First-principles data

crystal; space group; system; functional; remark; nuclear quadrupole coupling constant CQ of ⁷³Ge [MHz]; Voronoi atomic spin population ρ [electrons]
rutile GeO2; P42/mnm; Si on Ge's site next to a vacancy of O, charge +1, spin 1/2, about C2v symmetry, nucleus: Ge with 6 O at 1.88 to 1.93 Å, 3.41 Å from the atom with the most spin; DD-PBE0 on HSE06 geometries; this charge is never the stable one; 17.4; 0.020
wurtzite AlN; -; Ge_Al–Vac_Al pair, charge +1, spin 3/2, about Cs symmetry, nucleus: Ge with 4 N at 1.81 to 1.89 Å, part of the defect, 3.75 Å from the atom with the most spin; DD-PBE0 on HSE06 geometries; -; 26.2; -0.001
monoclinic ZrO2; P21/c, #14; Ge_Zr–Vac_O pair, charge +1, spin 1/2, on the O site with 3 Zr at a mean 2.09 Å, about C1 symmetry, nucleus: Ge with 4 O at 1.82 to 2.09 Å, part of the defect and with the most spin; DD-PBE0 on HSE06 geometries; this charge is never the stable one; 25.4; 0.466